At the r2SCAN+rVV10 level, rhombohedral Y₄NiRh₃BiTe₃ [R3m] shows a volume of 22.5 Å³ per atom. At the DFT-PBEsol level, trigonal BaSr₂Hf₆N₉ [P3̄1m] shows a volume of 13.3 Å³ per atom. At the DFT-r2SCAN level, cubic MgZr₃ [Pm3̄m] shows a volume of 22.5 Å³ per atom. At the r2SCAN+rVV10 level, monoclinic Ni₂Ir₂Cu [C2/m] shows a volume of 12.2 Å³ per atom. According to DFT-r2SCAN, CuBe6 [R-3] has a volume of 8.4 Å³ per atom. According to r2SCAN0, HgSi2O5 [P-1] has a volume of 15.1 Å³ per atom. According to DFT-r2SCAN, NiGeO4 [P2/m] (no spin) has a volume of 8.9 Å³ per atom. According to r2SCAN+D4, trigonal Li₂Ag₄Te₃ [P3m1] has a volume of 23.9 Å³ per atom. According to DFT-r2SCAN, cubic Sc₄C₃ [I4̄3d] has a volume of 13.3 Å³ per atom. According to r2SCAN+rVV10, tetragonal BeSnSb₂ [P4̄m2] has a volume of 28.0 Å³ per atom. According to DFT-r2SCAN, orthorhombic Mo₄TcSiB₂ [Fmm2] has a volume of 12.4 Å³ per atom. According to r2SCANh, rhombohedral GaAl₂Si₄As₃ [R3m] has a volume of 21.6 Å³ per atom.